Si(111) covered by 1 ML H (one per top Si atom), etch step (*Si)3SiF + H2O(g) → (*Si)2SiF(OH) + *SiH (H2O breaking the Si-Si back bond), cell area 1.15 nm² by HSE06-D3(BJ)//r2SCAN+rVV10 (remark: r2SCAN+rVV10 missed its lab check on barriers) => activation energy Ea, referenced to the adsorbed state 1.80 eV, transition-state energy relative to the separated reactants 1.59 eV, reverse reaction barrier 1.68 eV
methylated amorphous SiO2 with 2.8 × 10¹⁴ Si-CH3/cm² and 1.4 × 10¹⁴ OH/cm² (SiOCH model), reaction AlH3(NMe3) → AlH3* + NMe3 (AlH3(NMe3) = trihydrido(trimethylamine)aluminium), supercell area of 1.45 nm² by optB88-vdW//r2SCAN+rVV10 (remark: r2SCAN+rVV10 missed its lab check on barriers; one patch of a glass that a learned potential made; the saddle may be that of another motion; the slab may have a lower form) => activation energy Ea referenced to the adsorbed state 0.89 eV, transition-state energy relative to the separated reactants -0.06 eV